Sr2MnAs2 (Ibam) was studied in r²SCAN+SOC, where its orbital magnetic moment of manganese with spins along [1 −0.20 0] equals 0.016 μB and its orbital magnetic moment of manganese with spins along [0.73 1 0] equals 0.016 μB.
Cu2MnGeTe2S2 (No. 42) was studied in r²SCAN+SOC, where its orbital magnetic moment of manganese with spins along [0 0.18 1] equals 0.018 μB and its orbital magnetic moment of manganese with spins along [−0.22 1 −0.10] equals 0.017 μB.